First-principles data

When orthorhombic CoFe5Mn2 (Amm2) is calculated with MEAM (force field), the volume is 11.8 Å³ per atom.
We ran PBE on monoclinic Ge2Sb2Te5 (Cm) and found that its energy of formation is -0.07 eV per atom. In the lab, Ge2Sb2Te5 (layered tetradymite-like, P-3m1) shows a formation enthalpy of -96.16 kJ/mol, or -0.1107 eV/atom (298 K, silver-saturated, extrapolated from 455-505 K, EMF of galvanic cells).
We ran PBE on rhombohedral PdPt (R-3m) (lattice parameters set to FePd values) and found that its density of states within about 0.2 eV of the Fermi level is 1.629 states/eV per atom and its mean Fermi velocity is 3.858 10⁵ m/s.
We ran RPBE on monoclinic BaCaHf2O6 (Pm) and found that its mean electron mass is 0.54 electron masses.
We ran LDA on rhombohedral Bi2MgZr (R-3m) and found that its density of states within about 0.2 eV of the Fermi level is 0.440 states/eV per atom and its mean Fermi velocity is 4.809 10⁵ m/s.
When anti-CdI2-type OTi2 is calculated with PBEsol, the volume is 11.9 Å³ per atom.
We ran PBEsol on an ultrathin sheet of MoS3Se3W2 (ΔL/L_0 = +2.4% along the in-plane direction orthogonal to a shortest lattice vector, other dimensions clamped) and found that its mean distance to the nearest neighbour is 2.440 Å, its height between the outermost atoms is 3.389 Å, its shortest distance from W to its first shell of neighbours is 2.398 Å and its longest distance from W to its first shell of neighbours is 2.550 Å.
When Hf2TiMoC4 (C2/m) is calculated with WC, the density of states within about 0.2 eV of the Fermi level is 0.350 states/eV per atom.
When a sheet of CuO (on the lattice of SnO) is calculated with PBE, the work function is 5.01 eV.
We ran BLYP on hexagonal Au2CSV (P-6m2) (lattice parameters set to Tl2VCS values) and found that its theoretical band gap is 0.00 eV.
When tetragonal Bi2O6PbSn (P4/mmm) is calculated with PBEsol, the density is 8.719 g/cm³, the mean distance to the nearest neighbour is 2.332 Å, the lattice constant a is 6.097 Å, the lattice constant c is 4.302 Å and the mean distance from the Bi site to its 6 nearest neighbours is 2.154 Å.
When tetragonal AlPS4 (P-42c) (+1% (001) biaxial strain) is calculated with PBE+D3(BJ), the lattice constant a is 5.747 Å, the lattice constant c is 8.549 Å, the density is 2.190 g/cm³, the mean distance to the nearest neighbour is 2.107 Å, the shortest distance from P to its first shell of neighbours is 2.074 Å and the longest distance from P to its first shell of neighbours is 2.074 Å.
When GaAl3PSb2As (Pm) is calculated with PET-OMat-S (machine-learned potential), the volume is 25.9 Å³ per atom.
We ran PBEsol on Ta2NbN3 (P-62m) (-1.5% biaxial strain in the (0001) plane) and found that its density of states within about 0.4 eV of the Fermi level is 0.074 states/eV per atom, its energy relative to the unstrained cell is 12.56 meV/atom and its mean in-plane stress, positive in tension is -13.01 GPa.
When trigonal ordered InAs0.5Sb0.5 (P3m1) (at a pressure of 3 GPa) is calculated with AM05, the volume is 29.9 Å³ per atom.
We ran PET-OMat-S (machine-learned potential) on C15 Bi2Cs and found that its bulk modulus is 30 GPa.
We ran PBEsol on Cd3In (Immm) (-1.6% uniaxial strain along [100]) and found that its density of states within about 0.2 eV of the Fermi level is 0.320 states/eV per atom, its mean Fermi velocity is 12.45 10⁵ m/s and its uniaxial stress, positive in tension is -1.887 GPa.
We ran PBE on rhombohedral CoFe3 (R-3m) (uniaxial strain ∥ [11-20]: +0.5%) and found that its volume is 10.8 Å³ per atom.
When cubic perovskite CdF3Rb ([001], [110] shear strain component = +2.25%) is calculated with PET-OMat-S (machine-learned potential), the energy relative to the unstrained cell is 0.491 meV/atom and the shear stress is 0.378 GPa.
We ran PBE on rhombohedral Co7Er4Li4Ni3 (R-3m) and found that its lattice constant a is 4.986 Å and its lattice constant c is 35.81 Å.
We ran PBEsol on rhombohedral C3HfNZr3 (R3m) (biaxially strained by +1.6% in the (11-20) plane, cell otherwise fixed) and found that its mean distance to the nearest neighbour is 2.305 Å, its shortest distance from N to its first shell of neighbours is 2.329 Å and its longest distance from N to its first shell of neighbours is 2.390 Å.
When In3Te4 (Fd-3m) is calculated with PET-MAD-S 1.6 (machine-learned potential), the shear modulus (Hill average) is 10.59 GPa, the Young's modulus (Hill average) is 29.17 GPa, the elastic constant C11 is 47.00 GPa, the elastic constant C12 is 36.09 GPa, the elastic constant C44 is 16.48 GPa and the Poisson's ratio (Hill average) is 0.378.
We ran r²SCAN on monoclinic AgF11FeHf2 (C2/m) and found that its net moment is 0.27 μB per atom.
When cubic perovskite O3PbTi is calculated with HSE06, the theoretical band gap is 2.75 eV.